First-principles data

An atomically thin sheet of S10 Se1 Sn4 Ta2 Te1 was studied in GGA-PBE (remark: doubtful: it includes the strain energy of another functional's geometry), where its alloy formation energy referenced to the corresponding TaSn2S5Se and TaSn2S5Te sheets equals 0.379 meV per atom.